Q: What does r2SCAN on HSE06 geometries give for the Si_C-C_i complex in 4H-silicon carbide (4H polytype, charge +1, spin 1/2, on the quasi-cubic site of C, about Cs symmetry, nucleus: C with 1 C at 1.43 Å and 3 Si at 1.81 to 1.85 Å, 1.43 Å from the atom with the most spin) (remark: this charge is never the stable one; in a test radical the isotropic part was over 25% off the all-electron value)?
A: The isotropic ¹³C hyperfine coupling constant is -7.14 MHz and the axial component b of the carbon-13 hyperfine tensor (A∥ = a + 2b) is 6.54 MHz.

Q: What does DD-PBE0 on HSE06 geometries give for the Ag_C defect in diamond (carbon) (charge -1, spin 1, about C3v symmetry, nucleus: C with 4 C at 1.54 to 1.57 Å, 2.93 Å from the atom with the most spin, mean of 6 alike)?
A: The isotropic ¹³C hyperfine coupling constant is 4.07 MHz, the axial component b of the carbon-13 hyperfine tensor (A∥ = a + 2b) is 0.62 MHz and the Voronoi atomic spin population ρ is 0.009 electrons.